evGW@r2SCAN gives Sc2AlN3 (Immm) (at 10 GPa) a calculated minimum direct energy gap of 3.136 eV.
DFT-LDA gives Cs2KCoH6 (No. 225) an atomic volume of 14.8 Å³/atom.